First-principles data

According to r²SCAN ΔSCF, an O atom (neighbours Ga at 1.83 Å (which has 4 O), Ga at 1.88 Å (4 O), Zn at 2.03 Å (4 O)) in amorphous phase of In-Ga-Zn-O with 1:3:2 cation stoichiometry (quenched structure 6, no defects) (remark: not checked against measurements; a learned potential made the glass) has a ΔBE(O 1s) relative to the O mean in the defect-free film of 0.15 eV. At the r²SCAN ΔSCF level, an O atom (neighbours Zn at 1.91 Å (which has 4 O), Zn at 1.92 Å (4 O), Zn at 1.92 Å (4 O), Zn at 2.41 Å (4 O); 2.79 Å from the defect) at interstitial H (charge -1; as H on metal; nearest metals Zn at 1.6 Å, Zn at 1.6 Å, Zn at 2.8 Å, Zn at 2.9 Å and Zn at 3.2 Å) in amorphous GaZnO_x (Ga/Zn = 1/5) (remark: not checked against measurements; a learned potential made the glass; usually not the lowest form at this charge; includes a lasting rearrangement of the glass; without the cell's charged background, about 0.2 eV higher per unit of positive charge) shows a ΔBE(O 1s) relative to the O mean in the defect-free film of -0.58 eV. According to PBEsol ΔSCF on r²SCAN geometries, an O atom (bonded to 2 Hf at 2.12 to 2.23 Å and 2 Zr at 2.20 to 2.33 Å; 3.2 Å from the defect's centre; 4.0 Å into the orthorhombic Hf0.5Zr0.5O2 from the electrode's outer plane that the polarization points towards) at interstitial O (1.9 Å into the orthorhombic Hf0.5Zr0.5O2 from the electrode's outer plane that the polarization points towards) in a stack of orthorhombic Hf0.5Zr0.5O2 between W(001) electrodes with 6.0 more O per nm² (remark: atoms' shifts narrowly missed their lab check; one small model of the interface; the stack has a lower, rebuilt form; includes a wider rearrangement of the stack; the shift's zero is unsure by a few tenths of an eV) has a ΔEB(O 1s) relative to the mean defect-free o-Hf0.5Zr0.5O2 line at 3–5.5 Å from the metal of -0.06 eV, an initial-state part of the O 1s shift (relative to the mean line 3 to 5.5 Å from the metal in the orthorhombic Hf0.5Zr0.5O2 without the defect) of -0.01 eV and a final-state (screening) part of the O 1s shift (relative to the mean line 3 to 5.5 Å from the metal in the orthorhombic Hf0.5Zr0.5O2 without the defect) of -0.05 eV. According to HSE06 ΔSCF on r²SCAN+rVV10 geometries, an O atom (bonded to 2 H, and to Hf of the surface; donating an H bond to F) of intact adsorbed H2O on amorphous HfO2 with 6.7 F per nm² (coverage 0.84 per nm²) (remark: not checked against measurements; one small patch, and a learned potential made the glass; the surface is metastable, as it has a lower form; a bond of the surface opens) has an O 1s XPS peak shift in binding energy, referenced to O with 2 bonded H neighbours in H2O vapour of 0.22 eV. According to HSE06 ΔSCF on r²SCAN geometries, an O atom (neighbours Ga at 1.87 Å (which has 4 O), Ga at 1.90 Å (4 O), Ga at 2.03 Å (3 O); 2.57 Å from the defect) at an O vacancy holding one H (charge -1; as H on metal; the missing O was bonded to 1 In and 2 Ga; nearest metals In at 1.9 Å, Ga at 2.0 Å, Ga at 2.8 Å, Ga at 3.5 Å and Ga at 3.6 Å) in amorphous InGaO_x (In/Ga = 1/5) (remark: not checked against measurements; a learned potential made the glass; it may ionize in a larger cell; metals trap two of the electrons, and in HSE06 such forms are almost never as stable as charge +1; without the cell's charged background, about 0.2 eV higher per unit of positive charge) has a ΔBE(O 1s) relative to the O mean in the defect-free film of -0.50 eV. According to HSE06 ΔSCF, an O atom (bonded to 1 Al at 1.74 Å, 1 Zn at 1.97 Å and 1 In at 2.18 Å; 3.1 Å from the defect's centre; 2.0 Å into the amorphous InGa3Zn2O8 from the interface) at an O vacancy with added S (charge 0; 0.6 Å into the amorphous Al2O3 from the interface) in a stack of all-amorphous Al2O3-on-InGa3Zn2O8 stack (remark: atoms' shifts narrowly missed their lab check; one small model of the interface; includes a wider rearrangement of the stack) has an O 1s BE shift vs. the same atom without the defect of 0.33 eV. According to LAK ΔSCF on r²SCAN geometries, an O atom (neighbours Zn at 2.02 Å (which has 4 O), In at 2.04 Å (4 O), Zn at 2.13 Å (4 O), In at 2.23 Å (6 O); 2.51 Å from the defect) at an O vacancy (charge +2; the missing O was bonded to 2 In and 2 Zn; nearest metals In at 2.1 Å, Zn at 2.2 Å, In at 2.6 Å, Zn at 2.8 Å and In at 3.4 Å) in amorphous phase of In-Ga-Zn-O with 5:1:3 cation stoichiometry (remark: not checked against measurements; a learned potential made the glass; without the cell's charged background, about 0.2 eV higher per unit of positive charge) has a ΔBE(O 1s) relative to the O mean in the defect-free film of 0.69 eV. According to HSE06 ΔSCF on r²SCAN geometries, an O atom (of a hydroxyl; neighbours Zn at 1.92 Å (which has 4 O), In at 2.18 Å (7 O), In at 2.57 Å (6 O); H at 0.993 Å; 0.99 Å from the defect) at an O vacancy holding two H (charge +2; as one H on metal and a hydroxyl; the missing O was bonded to 1 In and 2 Zn; nearest metals Zn at 1.9 Å, Zn at 2.0 Å, In at 2.1 Å, In at 3.3 Å and Ga at 3.4 Å) in amorphous In-Ga-Zn oxide (In:Ga:Zn = 3:1:2) (remark: a learned potential made the glass; without the cell's charged background, about 0.2 eV higher per unit of positive charge) has a ΔBE(O 1s) relative to the O mean in the defect-free film of 1.26 eV. At the r²SCAN ΔSCF on r²SCAN+rVV10 geometries level, an O atom (in C5HF6O2; bonded to C, and to Zn of the surface; one of 2 alike) of reacted hexafluoroacetylacetone (enol) (split into C5HF6O2 (on Zn) and H (on O)) on bare wurtzite ZnO(10-10) (coverage 0.75 per nm²) (remark: not checked against measurements; other products may be lower) shows a core-level O 1s binding-energy shift relative to O bonded to C in gaseous Hhfac of -1.60 eV, an initial-state part of the O 1s shift (relative to O bonded to C in gaseous Hhfac) of -0.18 eV and a screening (final-state) part of the O 1s binding-energy shift vs. O bonded to C in gas-phase hexafluoroacetylacetone of -1.42 eV. According to PBEsol ΔSCF on HSE06 geometries, an O atom (bonded to 3 Zr at 1.97 to 2.17 Å; 3.3 Å from the defect's centre; 1.5 Å into the amorphous ZrO2 from the interface) at an O vacancy (charge 0; 2.8 Å into the amorphous ZrO2 from the interface) in a stack of amorphous ZrO2 on amorphous SiO2 (remark: atoms' shifts narrowly missed their lab check; one small model of the interface; includes a wider rearrangement of the stack; atoms move off their sites) has an O 1s binding energy shift relative to the average inside the defect-free amorphous ZrO2 of 0.04 eV, an initial-state (IS) core-level shift ΔEIS of O 1s, with the mean binding energy inside the defect-free amorphous ZrO2 taken as zero of -0.07 eV and a total minus initial-state O 1s BE shift, both measured from the mean line inside the amorphous ZrO2 with the defect absent of 0.11 eV. At the r²SCAN ΔSCF level, an O atom (neighbours Zn at 1.95 Å (which has 4 O), Zn at 1.98 Å (4 O), In at 2.09 Å (5 O), In at 2.21 Å (5 O)) in amorphous InZnO_x (In/Zn = 1/2) (quenched structure 3, no defects) (remark: not checked against measurements; a learned potential made the glass) shows a ΔBE(O 1s) relative to the O mean in the defect-free film of 0.08 eV. At the r²SCAN ΔSCF on r²SCAN+rVV10 geometries level, an O atom (in C2H5OSb; bonded to C and Sb) of the adsorbed product of the step O-H* + O-Sb(OEt)2* → (O)2Sb(OEt)* + EtOH (earlier: Sb(OEt)3 binds at O-H and loses OEt as EtOH) on OH-terminated amorphous SiO2 (4.1 OH nm⁻²) (surface coverage 0.69 nm⁻²) (remark: not checked against measurements; one small patch, and a learned potential made the glass; the surface is metastable, as it has a lower form; the product may have lower forms; less sure, as electrons probably drifted into a level that the hole pulls down) shows a core-level O 1s binding-energy shift (relative to O bonded to C and Sb in gaseous Sb(OEt)3) of 0.07 eV and a final-state (screening) part of the O 1s shift (relative to O bonded to C and Sb in gaseous Sb(OEt)3) of -0.57 eV. At the HSE06 ΔSCF on r²SCAN geometries level, an O atom (neighbours In at 2.14 Å (which has 6 O), In at 2.16 Å (6 O), In at 2.17 Å (5 O), In at 2.21 Å (5 O); 3.04 Å from the defect) at an O vacancy (charge 0; the missing O was bonded to 3 In; nearest metals In at 2.3 Å, In at 2.3 Å, In at 2.4 Å, In at 2.8 Å and In at 3.2 Å) in amorphous InZnO_x (In/Zn = 5/1) (remark: not checked against measurements; a learned potential made the glass) shows a ΔBE(O 1s) relative to the O mean in the defect-free film of 0.21 eV. According to r²SCAN ΔSCF, an O atom (neighbours Ga at 1.81 Å (which has 4 O), Ga at 1.83 Å (4 O), Zn at 2.08 Å (5 O); 2.68 Å from the defect) at an O vacancy (charge 0; the missing O was bonded to 3 Ga; nearest metals Ga at 1.6 Å, Ga at 1.7 Å, Ga at 2.3 Å, Ga at 3.2 Å and Ga at 3.3 Å) in amorphous GaZnO_x (Ga/Zn = 5/1) (remark: not checked against measurements; a learned potential made the glass; includes a lasting rearrangement of the glass) has a ΔBE(O 1s) relative to the O mean in the defect-free film of -0.26 eV. According to HSE06 ΔSCF, an O atom (bonded to 2 Si at 1.61 to 1.63 Å with an angle of 150°; 2.5 Å from the defect's centre; 0.2 Å into the amorphous SiO2 from the interface) at interstitial H (charge +1; 1.3 Å into the Si from the interface) in a stack of (110)Si/SiO2 structure (remark: atoms' shifts narrowly missed their lab check; one small model of the interface) has an O 1s BE shift vs. the same atom without the defect of 1.02 eV. At the HSE06 ΔSCF on r²SCAN geometries level, an O atom (neighbours Ga at 1.93 Å (which has 3 O), In at 2.06 Å (5 O), In at 2.08 Å (4 O); 2.99 Å from the defect) at an O vacancy (charge 0; the missing O was bonded to 1 In, 1 Ga and 1 Zn; nearest metals Ga at 1.7 Å, Zn at 1.8 Å, Zn at 2.6 Å, In at 2.9 Å and Ga at 3.7 Å) in amorphous In-Ga-Zn oxide (In:Ga:Zn = 2:1:2) (remark: not checked against measurements; a learned potential made the glass) shows a ΔBE(O 1s) relative to the O mean in the defect-free film of -0.04 eV.